crystal; space group; system; measured; method; remark; result
tetragonal Sr2CuO4; I4/mmm, #139; -; -; TM; -; N(E) within ~0.2 eV of E_F 0.480 states/eV per atom
trigonal SrZn2P2; P-3m1, #164; -; -; revTPSS; -; volume 20.3 Å³ per atom
IrAgCuAl; F-43m; -; -; DFT (PBEsol); -; calculated VBM–CBM gap 0.00 eV
trigonal Pd9Cd2In; P-3m1, #164; -; -; DFT (r2SCAN); -; "ρ_calc 11.29 g/cc; mean nearest-neighbour distance 2.813 Å; a 5.648 Å; c-axis length 6.907 Å; average bond length from In to its 12 closest atoms 2.817 Å; average bond length from Cd to its 12 closest atoms 2.825 Å"
rhombohedral CIN; R3m, #160; pressure: 4 GPa; -; DFT-LDA; -; lowest Γ-point phonon frequency excluding acoustic modes (imaginary reported as negative) 187.2 cm-1
monoclinic La4N2O3; C2/m, #12; -; -; DFT (r2SCAN); -; E_f -2.63 eV per atom
rhombohedral BaPdInGa; R3m, #160; -; -; DFT (r2SCAN); -; lowest Γ-point phonon frequency excluding acoustic modes (imaginary reported as negative) 71.60 cm-1
tetragonal MgYSn2; P4/mmm, #123; strained +2.25% in shear between [001] and [110]; -; optB88-vdW; -; "N(E) within ~0.2 eV of E_F 0.465 states/eV per atom; Fermi-surface average of v_F 7.272 10⁵ m/s; energy relative to the unstrained structure 0.800 meV atom⁻¹; shearing stress (τ) 0.426 GPa"
trigonal zinc dibromide; P-3m1, #164; -; ZnBr2 (I41/acd): formation enthalpy -328.65 kJ/mol (298.15 K); rVV10; -; E_f -1.07 eV per atom
monoclinic BiSc3Se6; Pm, #6; -; -; rVV10; -; E_f -1.31 eV per atom
monoclinic Ga3AlN2As2; Cm, #8; -; -; r2SCAN+D3(BJ)+SOC; doubtful: it includes the strain energy of another functional's geometry; E_f -0.38 eV per atom
orthorhombic IrAl5; Pmmm, #47; -; -; PET-OMAD-S (machine-learned potential); -; volume 14.9 Å³ per atom
rhombohedral LaPdCuZn; R3m, #160; -; -; DFT (r2SCAN); -; "N(E) within ~0.2 eV of E_F 0.581 states/eV per atom; Fermi-surface average of v_F 5.151 10⁵ m/s"
chalcopyrite cadmium silicon phosphide; -; -; -; PET-OMAD-S (machine-learned potential); without LO-TO splitting; top zone-centre optical mode 473 cm-1
rhombohedral Na4BeAs2; R-3m, #166; -; -; GAM; -; calculated VBM–CBM gap 0.70 eV
AlSiCN; P3m1; -2.4% uniaxial strain along [11-20], other dimensions held; -; DFT-LDA; -; "energy relative to the unstrained structure 8.650 meV atom⁻¹; axial stress under uniaxial loading (tensile positive) -11.53 GPa"
In4AlN5; R3m; -; -; r2SCAN+D3(BJ); -; E_f -0.35 eV per atom
HfZrTaNbGe2; C2/c; -; -; SevenNet-l3i5 (machine-learned potential); -; "polycrystalline transverse sound velocity 2.143 km s⁻¹; Debye temperature derived from elastic moduli 271.1 K"
LiNbO3-type ZnGeO3; R3c; -; -; r2SCAN+D3(BJ)-ATM; -; static ε_r 17.7
hexagonal PbZnSSe; P6_3mc, #186; -; -; DFT-LDA; -; volume 24.1 Å³ per atom
InB3P2Sb2; P-4m2; -; -; DFT (PBEsol); -; volume 17.7 Å³ per atom
tetragonal CaMgZn2In; I-4m2, #119; using the CaMgZn2Al cell parameters; -; DFT (PBEsol); without LO-TO splitting; top zone-centre optical mode 264 cm-1
SrMgGa2Al; I-4m2; -; -; DFT (PBEsol); -; volume 21.7 Å³ per atom
trigonal CdZn2Te3; P3m1, #156; pressure: 1.5 GPa; -; SCAN+rVV10; -; calculated lowest direct bandgap 1.266 eV
trigonal lithium hexafluorogermanate; P-31m, #162; -; -; DFT (PBEsol); -; calculated lowest direct bandgap 6.163 eV
monoclinic Ba2AuIn3; Cm, #8; +3% biaxial strain parallel to (001); -; DFT (r2SCAN); -; lowest Γ-point phonon frequency excluding acoustic modes (imaginary reported as negative) 25.06 cm-1
rhombohedral InGaAsSb; R3m, #160; -; -; mBEEF; -; volume 28.9 Å³ per atom
In4N3As; P3m1; -; -; hybrid DFT (HSE06); -; calculated VBM–CBM gap 0.00 eV
tetragonal Be4CdS5; I-4m2, #119; -; -; DFT (r2SCAN); -; compression modulus 89 GPa
tetragonal SrNbIr2Al; I-4m2, #119; -; -; PET-MAD-S 1.6 (machine-learned potential); -; E_f -0.66 eV per atom
cubic MnRhTe; F-43m, #216; -; -; hybrid DFT (HSE06); without LO-TO splitting; top zone-centre optical mode 194 cm-1
tetragonal AgMg2GaS4; I-42m, #121; -; -; DD-r2SCANH; -; calculated VBM–CBM gap 4.01 eV